Simulation summary

Crystal	Symmetry	System	Method	Calculated band gap [eV]
monoclinic Hf<sub>2</sub>ZrS<sub>6</sub>	C2/m, no. 12	2D slab, 2-layer stack	vdW-DF-cx	1.0
(11-20)-oriented rhombohedral Ga<sub>4</sub>P<sub>2</sub>AsSb surface	R3m, no. 160	10.2 Å thick	HSEsol	1.2
monoclinic Sc<sub>2</sub>Al<sub>2</sub>SiO<sub>8</sub>	C2/m, no. 12	-	PBEsol0	6.4
hexagonal Ta<sub>3</sub>NbW<sub>2</sub>C<sub>6</sub>	P-62m, no. 189	-	r2SCAN+rVV10	0.0